First-principles data

Q: What does PET-OMat-S (machine-learned potential) give for EuS2 in Immm, #71?
A: The formation energy is -1.40 eV/atom.

Q: What does PBEsol give for Hf2ZrTi3In2 in Fmmm?
A: The formation energy is -0.18 eV/atom.

Q: What does HSE06 give for InPt2Sc in P4/mmm, #123 (remark: doubtful: it includes the strain energy of another functional's geometry)?
A: The formation energy is -1.07 eV/atom.

Q: What does vdW-DF2 give for a nanosheet of CaFAt in P4/nmm, #129 (1 monolayer) (remark: doubtful: it includes the strain energy of another functional's geometry)?
A: The formation energy is -2.93 eV/atom.

Q: What does SevenNet-l3i5 (machine-learned potential) give for Ta2Ir2Au in P4/mbm?
A: The formation energy is -0.44 eV/atom.

Q: What does PET-MAD-S 1.6 (machine-learned potential) give for Cd5SeTe4 in I-4?
A: The formation energy is -0.61 eV/atom.

Q: What does PBEsol give for AuPtMg2Ba in I4mm, #107?
A: The formation energy is -0.66 eV/atom.

Q: What does LDA give for PtGeS in Pca21, #29 (remark: doubtful: it includes the strain energy of another functional's geometry)?
A: The formation energy is -0.74 eV/atom.

Task: estimate the PBEsol result for Ag2Si4BiAs5 in P1, #1.
Answer: formation energy 0.10 eV/atom

Task: estimate the PBEsol result for NbSc2B6 in P6/mmm, #191.
Answer: formation energy -0.96 eV/atom

Q: What does r2SCAN give for GaAlGeO5 in Cmc21, #36?
A: The formation energy is -2.36 eV/atom.

Task: estimate the HSE06 result for Pd4Cu2TiY in Pmm2, #25.
Answer: formation energy -0.65 eV/atom